First-principles data

At the DFT-PBEsol level, Sc2TiBiO6 (scandium titanium bismuth oxide) in R3, rhombohedral (+2.4% biaxial strain parallel to (11-20)) shows a magnetic moment of 0.10 μB per atom.

According to DFT (r2SCAN), HgCoF4 in Pbcn has a magnetic moment of 0.00 μB per atom.